When the Pt + F dissociation channel of the isolated PtF molecule is calculated with PBE0-D3(BJ)//ωB97X-D3(BJ) (remark: not checked against measurements; a ground state's spin is unsure), the bond dissociation energy at 0 K is 3.43 eV.
When the gas-phase dissociation c-C4F6 → C4F5 (SMILES F[C]1C(F)=C(F)C1(F)F) + F (parent molecule: hexafluorocyclobutene) is calculated with ωB97M-V//ωB97X-D3(BJ) (remark: not checked against measurements), the bond dissociation energy at 0 K is 5.01 eV.
When the reaction Se(OH)₂(g) → Se(OH)(g) + OH(g) is calculated with ωB97M-V//ωB97X-D3(BJ) (remark: not checked against measurements), the bond dissociation energy at 0 K is 2.84 eV.
We ran ωB97M-V//ωB97X-D3(BJ) on cleavage of the GaClI–I bond in gas-phase GaClI₂ (remark: not checked against measurements) and found that its bond dissociation energy at 0 K is 2.73 eV.
We ran CCSD(T)//ωB97X-D3(BJ) on cleavage of the IrO₂–H bond in gas-phase IrO₂H (remark: not checked against measurements; some of this molecule's thresholds have a large triples correction) and found that its bond dissociation energy at 0 K is 3.52 eV.
We ran r2SCAN-D4//ωB97X-D3(BJ) on the gas-phase dissociation InHEt → InH + C2H5 (remark: not checked against measurements) and found that its bond dissociation energy at 0 K is 0.88 eV.
When cleavage of the BI–F bond in gas-phase BFI is calculated with B2GP-PLYP-D3(BJ)//ωB97X-D3(BJ) (remark: not checked against measurements), the bond dissociation energy at 0 K is 5.73 eV.
When cleavage of the AsFCl–Cl bond in gas-phase AsFCl₂ is calculated with CCSD(T)//ωB97X-D3(BJ) (remark: not checked against measurements), the bond dissociation energy at 0 K is 3.29 eV.